{"compound": "amorphous In-Ga-Zn oxide (In:Ga:Zn = 1:2:1)", "system": "O atom (bonded to 1 In, 2 Ga and 1 Zn at 1.85 to 2.33 Å), defect-free, quenched sample 6", "method": "HSE06 on r2SCAN geometries", "remark": "such values missed their lab check; a learned potential made the glass", "quadrupole coupling C_Q of ¹⁷O [MHz]": 4.12}
{"compound": "reaction of aqueous OH⁻ with Si(SiH3)3-F (a cluster model of Si after halogen etching) that breaks the Si-F bond", "system": "1 M etchant, 6 more waters treated explicitly, associative channel", "method": "B3LYP-D4/C-PCM", "remark": "this method missed its lab check", "Gibbs energy rise at 25 °C (between the two points that set ωB97M-V's barrier) [kJ/mol]": 22.5}
{"compound": "gaseous RuH2Cl2", "method": "ωB97M-V//ωB97X-D3(BJ)", "remark": "the singlet is spin-contaminated, so the true gap may be twice this", "energy of the singlet relative to the triplet [kJ/mol]": 35.6}
{"compound": "rutile-type GeO2(110) bearing 5.6 terminal F/nm² and 5.6 bridging F/nm² after fluorination", "system": "etch step *GeF2 + *O + HF(g) + H2O(g) → *GeF2-F + *O-H + H2O(g) (HF splitting its H-F bond over GeF2 and O, with H2O as the proton's relay), r(Ge–O) 1.84, 1.84, 1.86 and 1.86 Å, r(Ge–F) 1.92 and 1.92 Å in the initial state, 1.07 nm² cell", "method": "r2SCAN+rVV10", "remark": "sensitive to the slab's thickness", "zero-point correction to the co-adsorption energy of both molecules before reaction [eV]": 0.16}
{"compound": "gas-phase proton-transfer reaction SiCl(CH3)3 + HI → SiClI(CH3)2 + CH4", "method": "ωB97X-D3(BJ)", "Si-I distance (new bond in the first product) [Å]": 2.43, "Si-I Mayer bond order (new bond in the first product)": 1.13, "Hirshfeld charge on the Si in the first product [e]": 0.34, "H-C distance (new bond in the second product) [Å]": 1.10, "H-C Mayer bond order (new bond in the second product)": 1.00}
{"compound": "gas-phase ion-pair formation e⁻ + Ni(OH)(dmamp) → Ni(dmamp)⁺ + OH⁻ + e⁻", "system": "dmamp: 1-dimethylamino-2-methyl-2-propoxo", "method": "ωB97M-V//ωB97X-D3(BJ)", "remark": "not checked against measurements", "thermochemical threshold energy at 0 K [eV]": 8.80}
{"compound": "interstitial Ir in amorphous GeSe", "system": "charge state q = +3, lowest-energy site per supercell, averaged over supercells", "method": "r²SCAN", "remark": "a learned potential made the glass", "Bader charge of Ir [e]": -0.30, "net spin moment [μB]": 0.0}
{"compound": "GaAs", "space_group": "F-43m", "system": "ordered alloy with Cd on 1 of 8 Ga sites, cell formula Ga7CdAs8, SG F-43m, charge 0, shear plane (111), shear direction [11-2], other σ_ij = 0", "method": "HSE06 on r2SCAN geometries", "remark": "on a coarse k-mesh that may miss the band edges", "band gap (from the highest filled to the lowest empty level, so zero if the guest adds carriers, at r2SCAN's highest stress) [eV]": 0.00}
{"compound": "indium gallium oxide (amorphous, 1 In per 5 Ga)", "system": "Ga atom (with a share of the trapped electrons; neighbours O at 1.89, 1.95 and 1.97 Å; nearest metal Ga at 2.52 Å; 1.97 Å from the defect) at an O vacancy holding one H (charge -1; as H on metal; the missing O was bonded to 1 In and 2 Ga; nearest metals Ga at 1.3 Å, Ga at 2.0 Å, In at 2.2 Å, Ga at 3.5 Å and Ga at 3.6 Å)", "method": "r²SCAN", "remark": "a learned potential made the glass; metals trap two of the electrons, and in HSE06 such forms are almost never as stable as charge +1", "gain of s electrons in the atom's sphere (relative to the same atom without the defect)": 0.17}
{"compound": "amorphous Al2O3 film on amorphous InGaZnO4", "system": "O atom (bonded to 1 H at 0.97 Å, 1 Ga at 2.08 Å, 1 Zn at 2.23 Å and 1 In at 2.26 Å; bonded to the added H; 0.9 Å into the amorphous InGaZnO4 from the interface) at an O vacancy with added H and F (charge +2; 0.6 Å into the amorphous InGaZnO4 from the interface) in a stack", "method": "r2SCAN ΔSCF on HSE06 geometries", "remark": "atoms' shifts narrowly missed their lab check; one small model of the interface; includes a wider rearrangement of the stack; an unsure alignment", "core-level O 1s binding-energy shift (relative to the same atom without the defect) [eV]": 2.30}
{"compound": "the reaction RhCl(PF3)2* → Rh(PF3)2* + Cl* on Rh(211) precovered with 7.9 O per nm²", "system": "1.78 nm² cell", "method": "rev-vdW-DF2", "remark": "this method missed its lab check on clean surfaces' barriers; the surface itself rearranges; the layer rearranges into a higher form than its reference, and a lower one may exist; it may split as it lands; the barrier may be far too high, as the path may not begin at the reactant's lowest pose; the saddle has no imaginary mode on a rigid slab", "activation barrier from the adsorbed reactant [eV]": 0.63}
{"compound": "NbSi2", "space_group": "P6_222", "system": "vacancy-assisted hafnium migration, substitutional on the Nb site, paired with V_Nb", "method": "PBEsol on r2SCAN geometries", "remark": "not checked against measurements", "solute-vacancy binding energy (positive if they attract) [eV]": 0.12}
{"compound": "gallium zinc oxide (amorphous, 1 Ga per 1 Zn)", "system": "O atom (bonded to 2 Ga and 1 Zn; 1.75 Å from the defect) at interstitial H (charge +1; as a hydroxyl; nearest metals Ga at 2.4 Å, Zn at 2.4 Å, Ga at 2.7 Å, Ga at 2.7 Å and Zn at 2.9 Å)", "method": "r²SCAN", "remark": "such values missed their lab check; a learned potential made the glass; includes a lasting rearrangement of the glass", "quadrupole coupling C_Q of ¹⁷O [MHz]": -4.11, "field-gradient asymmetry η": 0.52}
{"compound": "fluorinated bixbyite-type In2O3(111) with 3.4 F atoms/nm² in bridge sites", "system": "C atom (in C5HF6O2; bonded to 3 F and C; one of 2 alike) of reacted hexafluoroacetylacetone (enol) (split into C5HF6O2 (on In) and H (on O)), adsorbed at an areal density of 0.56/nm²", "method": "r2SCAN on r2SCAN+rVV10 geometries", "remark": "other products may be lower", "Bader charge of C (ground state) [e]": 1.87, "Bader charge of C (with the core hole, counting its charge) [e]": 0.91, "adsorbate's gain of Bader electrons with the core hole (which overstates the charge transfer)": 0.12, "range of the initial-state C 1s shifts over the like atoms (highest less lowest) [eV]": 0.33}
{"compound": "monoclinic ZrO2", "space_group": "P2_1/c", "system": "lanthanum-niobium pair (LaZr–NbZr), charge +1, spin 1/2, about C1 symmetry, nucleus: Zr with 7 O at 2.03 to 2.32 Å, 2.23 Å from the atom with the most spin", "method": "HSE06", "remark": "a lower, rearranged state exists; the isotropic part is numerically unsure by about 3 MHz; the isotropic part lacks core polarization", "isotropic ⁹¹Zr hyperfine coupling a [MHz]": -4.77}
{"compound": "gas-phase reaction of IrCl3 with H2O giving the oxidative-addition product IrH(OH)Cl3", "method": "ωB97M-V//ωB97X-D3(BJ)", "Eckart tunneling factor at the highest transition state (100 °C)": 3, "Eckart tunneling factor at the highest transition state (200 °C)": 1.9, "Eckart tunneling factor at the highest transition state (300 °C)": 1.6, "Eckart tunneling factor at the highest transition state (400 °C)": 1.4}
{"compound": "dissociation of adsorbed MoCl4 into adsorbed MoCl3 and Cl on Mo/Si-terminated tetragonal MoSi2(110)", "method": "harmonic transition-state theory on rev-vdW-DF2", "remark": "this method missed its lab check on barriers", "log10 of the forward rate constant in s⁻¹ (200 °C)": 6.2, "log10 of the forward rate constant in s⁻¹ (300 °C)": 7.4, "log10 of the forward rate constant in s⁻¹ (400 °C)": 8.3, "log10 of the backward rate constant in s⁻¹ (300 °C, per site at unit coverages)": 9.8, "log10 of the reaction probability per collision from the gas (300 °C)": 0.0}
{"compound": "reaction Ti(C6H6)* → Ti* + C6H6* on Si/Ti-terminated Ti5Si3(0001)", "method": "RPBE//rev-vdW-DF2", "remark": "the program warned about an electronic state", "activation barrier from the adsorbed reactant [eV]": 1.05}
{"compound": "interstitial H near the interface of amorphous SiO2 on β-Ga2O3(-201)", "system": "5.2 Å into the β-Ga2O3 from interface 1, bonded to 1 O at charge +1, bonded to 1 Ga at charge -1", "method": "HSE06", "remark": "one site in one model; shallow levels aren't counted; its depth differs with its charge", "stable charge with the Fermi level at the VBM of β-Ga2O3 [e]": 1, "stable charge with the Fermi level at the CBM of β-Ga2O3 [e]": -1}
{"compound": "In/Y co-doped rocksalt AlN with 4.17% In and 4.17% Y on the cation sites", "system": "fully relaxed, single Al44In2Y2N48 SQS", "method": "HSE06 on r2SCAN+rVV10 geometries", "remark": "the same calculation in r2SCAN+rVV10 missed its lab check", "energy relative to the wurtzite phase [meV per formula unit]": 361.3}
{"compound": "ZrO2 + 6.25 at.% Sr (cation basis), orthorhombic Pbca, antipolar, with 3.12% of O sites empty to balance the dopant charge", "system": "epitaxial constraint: polar phase (111), biaxial strain 0%, orientation of lowest energy for this phase, 1 SQS, Zr30Sr2O62", "method": "r2SCAN+rVV10", "volume per cation site [Å³]": 34.46, "mean in-plane stress (positive if tensile) [GPa]": 1.6}
{"compound": "zircon (ZrSiO4)", "system": "vacancy-hydrogen pair (V_O–H_i), charge +1, Cs symmetry, local vibrational mode: the highest of 2, mainly a stretch of Si-H", "method": "RPBE at r2SCAN's lattice", "remark": "the H fills the vacancy; rough, as the stretch pulls hard on its neighbours", "harmonic wavenumber [cm-1]": 2037}
{"compound": "a-SiO2 with OH coverage of 4.1 nm⁻²", "system": "O atom (in C2H7O3Si; bonded to C and Si) of the adsorbed product of the step O-Si(OMe)3* + H2O → O-Si(OH)(OMe)2* + MeOH (earlier: Si(OMe)4 binds at O-H and loses OMe as MeOH), adsorbed at an areal density of 0.69/nm²", "method": "PBEsol ΔSCF on r2SCAN+rVV10 geometries", "remark": "its lab check passed, but had no case like this; one small patch, and a learned potential made the glass; the surface is metastable, as it has a lower form; the product may have lower forms", "core-level O 1s binding energy (from the vacuum level of the adsorbate-free surface, calibrated to one measured line) [eV]": 538.09, "core-level O 1s binding-energy shift (relative to the substrate's own line) [eV]": -0.07}
{"compound": "wurtzite AlN", "space_group": "P6_3mc", "system": "titanium-hydrogen pair (Ti_Al–H_i), net spin moment: 1 μB for charge +1, 0 μB for charge 0, metastable defect configuration for charge +1", "method": "HISS", "remark": "one charge is never the lowest (negative U); such barriers missed their lab check, and real ones can be far lower", "classical capture barrier from the configuration-coordinate curves (electron capture at charge +1) [eV]": 2.13, "classical capture barrier from the configuration-coordinate curves (hole capture at charge 0) [eV]": 0.09, "Marcus capture barrier (hole capture at charge 0) [eV]": 0.02}
{"compound": "gaseous Al(iBu)2", "system": "name: diisobutylaluminium", "method": "binary-encounter-Bethe (BEB) theory on Hartree-Fock orbitals with an ωB97M-V threshold", "remark": "this method missed its lab check", "peak total electron-impact ionization cross section [Å²]": 25.0}
{"compound": "wurtzite GaN", "space_group": "P63mc", "system": "Cd on Ga's site next to a vacancy of N, charge 0, atom: N with 3 Ga at 1.90 to 1.91 Å and 1 Cd at 2.24 Å, 2.2 Å from the defect", "method": "r2SCAN ΔSCF", "remark": "such values missed their lab check", "core-level N 1s binding-energy shift (relative to the perfect crystal) [eV]": -0.67, "initial-state part of the N 1s shift (relative to the perfect crystal) [eV]": -0.56, "final-state (screening) part of the N 1s shift (relative to the perfect crystal) [eV]": -0.11}
{"compound": "amorphous In-Ga-Zn oxide (In:Ga:Zn = 1:1:2)", "system": "O atom (neighbours Zn at 1.90 Å (which has 4 O), Zn at 2.04 Å (4 O), In at 2.14 Å (5 O), In at 2.39 Å (6 O)), defect-free, quenched sample 8", "method": "r²SCAN", "remark": "not checked against measurements; a learned potential made the glass", "initial-state O 1s binding-energy shift (relative to its element's mean in the defect-free film) [eV]": 0.05}
{"compound": "gas-phase protolysis WH2Cp2 + H2O2 → WH(OOH)Cp2 + H2", "method": "r2SCAN-D4//ωB97X-D3(BJ)", "remark": "the same calculation in ωB97M-V missed its lab check on transition metals' reaction enthalpies", "reaction enthalpy at 298 K [kJ/mol]": -35.8}
{"compound": "H-passivated Ge(100)-(2×1), one H per dimer atom, with 1.6 O per nm² adsorbed", "system": "removal of one surface atom as GeH(g), surface unit cell of 1.28 nm²", "method": "RPBE//r2SCAN+rVV10", "remark": "not checked against measurements; a rebuilt layer, which a real surface needn't reach; an upper bound", "removal energy (at the easiest site found, with any ligands taken from the surface) [eV]": 4.14}
{"compound": "Ti substituting for Mo at the coincidence interface of tetragonal MoSi2(110) with bcc Ta(110)", "system": "one solute atom per 1.06 nm², matched at 3:7 surface cells, rotated by 24.7°, Ta strained by 1.4% and -3.1%", "method": "GGA-PBEsol", "remark": "not checked against measurements; an idealized interface, with no sites tried inside the Ta", "segregation energy from a substitutional site in bulk MoSi2 (negative if bound) (most stable site) [eV]": -0.28}
{"compound": "isolated Re adatom on Hf(0001)", "method": "GGA-PBEsol", "distance to the nearest Hf atom (at its lowest site) [Å]": 2.50, "height above the clean surface's outermost atom (at its lowest site) [Å]": 1.71, "magnitude of its Hirshfeld spin moment (at its lowest site) [μB]": 0.00}
{"compound": "5-atom Rh cluster on bare hexagonal La2O3(0001)", "system": "minimum-energy surface-parallel geometry", "method": "r2SCAN+rVV10", "shortest Rh-Rh distance within the cluster [Å]": 2.44, "shortest distance to a surface O atom [Å]": 2.04, "net Bader charge on the cluster [e]": -0.13, "net Hirshfeld spin moment on the cluster [μB]": 6.7, "adhesion energy against the free cluster frozen in this shape (positive if bound) [eV]": 6.86}